Computed values

amorphous multicomponent oxide with In, Ga and Zn cations in a mole ratio of 1:3:6, Zn atom (neighbours O at 1.86 and 1.86 Å; H at 1.58 Å; nearest metal Zn at 2.99 Å; 1.58 Å from the defect) at an O vacancy holding one H (charge +1; as H on metal; the missing O was bonded to 1 Ga and 3 Zn; nearest metals Zn at 1.7 Å, Zn at 2.1 Å, Ga at 2.7 Å, Zn at 2.7 Å and Ga at 3.5 Å) by DFT (r2SCAN) (remark: such values missed their lab check; a learned potential made the glass) → ⁶⁷Zn NMR quadrupolar coupling parameter C_Q 58.2 MHz, EFG asymmetry parameter η 0.14
amorphous InZnO_x (In/Zn = 2/1), Zn atom (bonded to 4 O at 1.91 to 2.03 Å), defect-free, melt-quenched sample 6 by r²SCAN with semicore states (remark: such values missed their lab check; a learned potential made the glass; the sign means little, as η is near 1) → ⁶⁷Zn NMR quadrupolar coupling parameter C_Q -18.0 MHz
amorphous Ga-Zn oxide (Ga:Zn = 1:2), Zn atom (bonded to 4 O at 1.92 to 2.05 Å) (the higher in coupling of 2 such), defect-free, quenched sample 5 by r²SCAN with semicore states (remark: such values missed their lab check; a learned potential made the glass) → ⁶⁷Zn NMR quadrupolar coupling parameter C_Q 19.2 MHz
amorphous GaZnO_x (Ga/Zn = 1/5), Zn atom (bonded to 4 O and 1 H; to 4 O without the defect; 1.95 Å from the defect) at an O vacancy with one H 2.6 Å away (charge -1; as H on metal; the missing O was bonded to 1 Ga and 2 Zn; the metals nearest to the vacant site are Zn at 1.4 Å, Zn at 1.5 Å, Zn at 1.8 Å, Ga at 2.5 Å and Zn at 2.9 Å) by LAK on r²SCAN geometries (remark: such values missed their lab check; a learned potential made the glass; it may ionize in a larger cell; metals trap two of the electrons, and in HSE06 such forms are almost never as stable as charge +1) → ⁶⁷Zn NMR quadrupolar coupling parameter C_Q 16.1 MHz
amorphous InZnO_x (In/Zn = 1/5), Zn atom (bonded to 4 O; 3.69 Å from the defect) at interstitial H (charge -1; as a hydroxyl; nearest metals Zn at 2.4 Å, Zn at 2.4 Å, Zn at 2.6 Å, Zn at 2.8 Å and In at 2.9 Å) by LAK on r²SCAN geometries (remark: such values missed their lab check; a learned potential made the glass; it may ionize in a larger cell; metals trap two of the electrons, and in HSE06 such forms are almost never as stable as charge +1; the sign means little, as η is near 1) → ⁶⁷Zn NMR quadrupolar coupling parameter C_Q -18.4 MHz
amorphous multicomponent oxide with In, Ga and Zn cations in a mole ratio of 3:1:2, Zn atom (bonded to 4 O; 2.46 Å from the defect) at interstitial H (charge -1; as a hydroxyl; nearest metals Ga at 2.3 Å, Zn at 2.5 Å, In at 2.6 Å, In at 2.8 Å and Zn at 2.8 Å) by HSE06 on r²SCAN geometries (remark: such values missed their lab check; a learned potential made the glass; it may ionize in a larger cell; metals trap two of the electrons, and in HSE06 such forms are almost never as stable as charge +1) → ⁶⁷Zn NMR quadrupolar coupling parameter C_Q 14.7 MHz
amorphous InZnO_x (In/Zn = 1/1), Zn atom (bonded to 4 O; 2.96 Å from the defect) at interstitial H (charge -1; as a hydroxyl; nearest metals Zn at 2.6 Å, Zn at 2.6 Å, In at 2.7 Å, In at 2.7 Å and Zn at 3.0 Å) by DFT (r2SCAN) (remark: such values missed their lab check; a learned potential made the glass; it may ionize in a larger cell; metals trap two of the electrons, and in HSE06 such forms are almost never as stable as charge +1; includes a lasting rearrangement of the glass) → ⁶⁷Zn NMR quadrupolar coupling parameter C_Q 8.5 MHz, EFG asymmetry parameter η 0.81
amorphous In-Ga-Zn oxide (In:Ga:Zn = 5:1:6), Zn atom (bonded to 5 O; 3.65 Å from the defect) at interstitial H (charge -1; as H on metal; nearest metals Zn at 1.7 Å, Zn at 1.8 Å, Zn at 2.9 Å, Zn at 2.9 Å and In at 3.1 Å) by DFT (r2SCAN) (remark: such values missed their lab check; a learned potential made the glass; usually not the lowest form at this charge; the sign means little, as η is near 1) → ⁶⁷Zn NMR quadrupolar coupling parameter C_Q 22.2 MHz, EFG asymmetry parameter η 0.94
amorphous InZnO_x (In/Zn = 1/2), Zn atom (bonded to 4 O at 1.92 to 2.10 Å), defect-free, melt-quenched sample 7 by r²SCAN with semicore states (remark: such values missed their lab check; a learned potential made the glass; the sign means little, as η is near 1) → ⁶⁷Zn NMR quadrupolar coupling parameter C_Q -20.4 MHz
amorphous multicomponent oxide with In, Ga and Zn cations in a mole ratio of 2:1:3, Zn atom (bonded to 4 O; 3.98 Å from the defect) at an O vacancy (charge 0; the missing O was bonded to 3 In and 1 Zn; nearest metals Zn at 1.9 Å, In at 1.9 Å, In at 2.1 Å, In at 2.3 Å and Ga at 3.3 Å) by HSE06 on r²SCAN geometries (remark: such values missed their lab check; a learned potential made the glass) → ⁶⁷Zn NMR quadrupolar coupling parameter C_Q 20.7 MHz
amorphous In-Zn oxide (In:Zn = 1:3), Zn atom (neighbours O at 1.95, 1.98, 1.99 and 2.07 Å; nearest metal Zn at 2.81 Å; 2.43 Å from the defect) at interstitial H (charge +1; as a hydroxyl; nearest metals Zn at 2.4 Å, Zn at 2.4 Å, Zn at 2.6 Å, In at 2.6 Å and In at 2.9 Å) by HSE06 on r²SCAN geometries (remark: such values missed their lab check; a learned potential made the glass; the sign means little, as η is near 1) → ⁶⁷Zn NMR quadrupolar coupling parameter C_Q 24.4 MHz, EFG asymmetry parameter η 0.90
amorphous Ga-Zn oxide (Ga:Zn = 5:1), Zn atom (bonded to 4 O at 1.86 to 2.35 Å), defect-free, quenched sample 7 by LAK on r²SCAN geometries (remark: such values missed their lab check; a learned potential made the glass) → ⁶⁷Zn NMR quadrupolar coupling parameter C_Q 45.3 MHz
amorphous In-Ga-Zn oxide (In:Ga:Zn = 3:1:1), Zn atom (bonded to 4 O; 2.09 Å from the defect) at an O vacancy (charge +2; the missing O was bonded to 3 In and 1 Zn; nearest metals Zn at 2.1 Å, In at 2.3 Å, In at 2.4 Å, In at 2.6 Å and Ga at 3.8 Å) by LAK on r²SCAN geometries (remark: such values missed their lab check; a learned potential made the glass) → ⁶⁷Zn NMR quadrupolar coupling parameter C_Q -28.4 MHz
amorphous In-Ga-Zn oxide (In:Ga:Zn = 1:1:4), Zn atom (bonded to 4 O; 3.64 Å from the defect) at an O vacancy with one H 3.4 Å away (charge -1; as H on metal; the missing O was bonded to 1 Ga and 2 Zn; the metals nearest to the vacant site are Zn at 1.6 Å, Zn at 1.7 Å, Zn at 2.1 Å, Zn at 2.2 Å and Zn at 3.3 Å) by DFT (r2SCAN) (remark: such values missed their lab check; a learned potential made the glass; it may ionize in a larger cell; metals trap two of the electrons, and in HSE06 such forms are almost never as stable as charge +1; includes a lasting rearrangement of the glass) → ⁶⁷Zn NMR quadrupolar coupling parameter C_Q 19.8 MHz, EFG asymmetry parameter η 0.33
amorphous GaZnO_x (Ga/Zn = 2/1), Zn atom (bonded to 4 O; 3.65 Å from the defect) at interstitial H (charge -1; as H on metal; nearest metals Zn at 1.7 Å, Ga at 1.7 Å, Ga at 2.8 Å, Ga at 3.0 Å and Ga at 3.4 Å) by HSE06 on r²SCAN geometries (remark: such values missed their lab check; a learned potential made the glass; usually not the lowest form at this charge) → ⁶⁷Zn NMR quadrupolar coupling parameter C_Q 22.4 MHz
amorphous multicomponent oxide with In, Ga and Zn cations in a mole ratio of 1:2:1, Zn atom (bonded to 4 O; 3.20 Å from the defect) at interstitial H (charge -1; as a hydroxyl; nearest metals Zn at 2.2 Å, Ga at 2.2 Å, In at 2.7 Å, Zn at 2.8 Å and Ga at 3.1 Å) by DFT (r2SCAN) (remark: such values missed their lab check; a learned potential made the glass; metals trap two of the electrons, and in HSE06 such forms are almost never as stable as charge +1) → ⁶⁷Zn NMR quadrupolar coupling parameter C_Q 24.2 MHz, EFG asymmetry parameter η 0.63